Simulation summary

| crystal | system | functional | remark | result |
|---|---|---|---|---|
| α-cristobalite SiO2(101) with 4.9 single silanols per nm² | band of the bend of OH bonded to Si (mixed with the Si-O stretch of OH bonded to Si; motion of the slab's own bonds; one mode per cell) at the reacting site before the step O-H* + BCl3 → O-BCl2* + HCl, 1.6 nm² cell | DFT-PBEsol | not checked against measurements | infrared intensity (per cell, field normal to the surface) 11 km/mol |
| formation of [Rh(NH$_{3}$)$_{2}$(H$_{2}$O)$_{4}$]³⁺ from [Rh(NH$_{3}$)(H$_{2}$O)$_{5}$]³⁺ and NH$_{3}$ in water with loss of H$_{2}$O | - | r2SCAN-D4/SMD//B3LYP-D4 with no outer waters | the same calculation in ωB97M-V/SMD missed its lab check; the method's mean absolute error on like measurements is 10.1 log units | log10 of the binding constant at 25 °C 14.8 |
| InN | niobium at the indium position (Nb$_{In}$), chemical potentials referenced to the elemental phases | r2SCAN with HSE06 band edges | an unsure finite-size correction; not checked against measurements | formation energy with Fermi level in mid gap -4.58 eV; most stable charge with Fermi level in mid gap 2 e |
| hydroxylated m-ZrO$_{2}$($\bar{1}$11) slab with 4.5 bridge-bonded OH per nm² of surface | O atom (in OS; bonded to S, and to Zr of the surface) of reacted SOCl2 (split into OS (on O and Zr), HCl (with H from the slab, on Zr) and Cl (on Zr)), 0.75 nm⁻² coverage | PBEsol ΔSCF on r2SCAN+rVV10 geometries | not checked against measurements; other products may be lower | core-level O 1s binding-energy shift (relative to O bonded to S in gaseous SOCl2) -2.55 eV |